At the DFT (r2SCAN) level, neutral S on the Sn site in SnPbS2 (R-3m, rhombohedral) (supercell size: 32 atoms) shows a mean outward relaxation of the nearest neighbours around the defect of 0.345 Å and a maximum atomic displacement in the host lattice of 0.608 Å.

According to hybrid DFT (HSE06), Si replacing C in Zr8C3N4O (R-3m, rhombohedral) (on 1 of 6 sublattice sites) has a N(E) within ~0.4 eV of E_F of 0.236 states/eV per atom.

At the DFT-PBEsol level, Sc4Rh2CoPd (R-3m) (remark: without LO-TO splitting) shows a highest phonon wavenumber at q = 0 (without LO–TO splitting) of 271 cm-1.

According to hybrid DFT (HSE06), LaIrSiP (P4/nmm) has a N(E) within ~0.4 eV of E_F of 0.268 states/eV per atom.

At the HSE12s level, a (11-20) slab of AlAuNb (P-6m2, hexagonal) (d_slab = 8.7 Å) (remark: doubtful: it includes the strain energy of another functional's geometry) shows a γ_surf of 1.8 J/m².

At the r2SCAN+SOC level, Ag replacing Mg in RhZrMg (P4/nmm, tetragonal) (on 1 of 18 sublattice sites) shows a N(E) within ~0.4 eV of E_F of 0.594 states/eV per atom.

According to HSEsol, a (11-20) slab of GaBa (P6_3/mmc, hexagonal) (d_slab = 14.0 Å) (remark: doubtful: it includes the strain energy of another functional's geometry) has a γ_surf of 0.6 J/m².

According to AM05, RuMgO4 (I4_1/a, tetragonal) has a magnetization M of 0.2 μB per atom.

According to DFT (r2SCAN), the (010) surface of Ca3Ga2Ge4 (C2/m) (8.2 Å film) has a mean nearest-neighbor separation of 2.654 Å, a film thickness t from the outermost nuclear positions of 6.524 Å and a separation of the closest pair of atoms of 2.460 Å.

According to DFT (r2SCAN), a (110) slab of InMgLi2 (Fm-3m, cubic) (d_slab = 14.1 Å) has a vacuum work function of 3.8 eV.

At the r2SCAN+D4 level, Zn2La13 (P-1, triclinic) shows a N(E) within ~0.4 eV of E_F of 1.313 states/eV per atom.

According to DFT-PBEsol, Pd replacing Ni (site 2 of 2) in CuNi2Pt4Co (P4mm, tetragonal) (25% Pd doping) has a N(E) within ~0.4 eV of E_F of 1.225 states/eV per atom, a spin polarization P close to the Fermi level of -32.42 %, a total spin moment m_s of the cell of 8.442 μ_B and a maximum site-projected spin moment of 1.954 μ_B.

At the DFT (r2SCAN) level, Al substituting for Ga in orthorhombic Ga2Se3 (Imm2) (1 in 18) shows an energy of substitution of -0.7 eV.

According to hybrid DFT (HSE06), GaCuLa (P-62m, hexagonal) has a N(E) within ~0.2 eV of E_F of 0.510 states/eV per atom.

At the DFT (r2SCAN) level, Au2RbCsO2 (Immm, orthorhombic) shows a Debye characteristic temperature from elastic data of 143.1 K.

At the DFT (r2SCAN) level, the (110) surface of WSTe (F-43m) (9.0 Å film) shows a vacuum work function of 4.9 eV.

According to PET-OMat-S (machine-learned potential), Sn2InCu (P4/mmm, tetragonal) has an E_f of 0.1 eV atom⁻¹.

According to r2SCAN+D3(BJ), neutral interstitial La in Cu3La4S4O4 (Fmm2, orthorhombic) (30-atom simulation cell, with respect to the elemental phases) has a formation enthalpy of -0.9 eV.

According to hybrid DFT (HSE06), In4Cr2Se7S (Cm, monoclinic) has a magnetization M of 0.5 μB per atom.

At the hybrid DFT (HSE06) level, Au replacing Cu in CuPt6W (P4/mmm, tetragonal) (on 1 of 4 sublattice sites) (remark: doubtful: it includes the strain energy of another functional's geometry) shows an energy of substitution of 0.8 eV.

At the r2SCAN+rVV10 level, a (110) slab of CrKCs2Br6 (Fm-3m, cubic) (d_slab = 15.7 Å) shows an electron affinity (EA) of 4.2 eV.

At the HISS level, Pb substituting for Ga (next to 1 In and 3 Se) in InGaSe2 (P-6m2) (1 in 12) (remark: doubtful) shows a theoretical largest energy gap near the Fermi level of 0.289 eV and a total spin moment m_s of the cell of 1 μ_B.

At the r2SCAN+SOC level, a neutral C interstitial in ZrPd2 (I4/mmm) (27-atom cell) shows a N(E) within ~0.4 eV of E_F of 0.467 states/eV per atom.

At the DD-r2SCANH level, As replacing N (site 2 of 8) in AlGa2In5N8 (P3m1, trigonal) (on 1 of 24 sublattice sites) shows a theoretical largest energy gap near the Fermi level of 0.593 eV and a theoretical E_LUMO − E_HOMO of 0.593 eV.

According to DFT-PBEsol, Au replacing Pd in RhPdBaGe2 (I-4m2, tetragonal) (on 1 of 5 sublattice sites) has a N(E) within ~0.4 eV of E_F of 0.669 states/eV per atom.

According to DFT (LDA), CaAu2GaGe (P4/nmm) (remark: doubtful: it includes the strain energy of another functional's geometry) has an E_f of -0.6 eV atom⁻¹.

According to DFT (r2SCAN), Ir replacing Pt (4-fold site) in Al4PdPt3Ca2 (P-4m2, tetragonal) (on 1 of 12 sublattice sites) has a N(E) within ~0.4 eV of E_F of 0.464 states/eV per atom.

According to PET-MAD-S 1.6 (machine-learned potential), Mg3BN3 (P4/mmm, tetragonal) (remark: without LO-TO splitting) has a highest phonon wavenumber at q = 0 (without LO–TO splitting) of 1749 cm-1.

According to r2SCAN+rVV10, a (10-11) slab of Fe6YSi6 (P6/mmm, hexagonal) (d_slab = 3.7 Å) has a N(E) within ~0.2 eV of E_F of 0.414 states/eV per atom, a spin polarization P close to the Fermi level of -17.10 % and a maximum site-projected spin moment of 2.721 μ_B.

According to DFT (r2SCAN), a neutral N vacancy (site 1 of 3) in Sr2LaNbN4 (Pmn21) (32-atom cell) (remark: doubtful: differences from other cells or methods may come from unequal k-meshes, smearings or other settings) has a maximum site-projected spin moment of 0.039 μ_B.

According to optB86b-vdW, a (101) slab of Bi2Ti (I4/mcm, tetragonal) (d_slab = 8.9 Å) (remark: doubtful: it includes the strain energy of another functional's geometry) has a γ_surf of 0.9 J/m².

According to hybrid DFT (HSE06), P substituting for Se (site 4 of 4) in BaGe3Se4 (Pm) (1 in 16) (remark: doubtful: the cells may differ in a second way, such as a distortion that only some of them made, so their differences needn't come from the stated change) has a theoretical largest energy gap near the Fermi level of 0.821 eV and a theoretical E_LUMO − E_HOMO of 0.000 eV.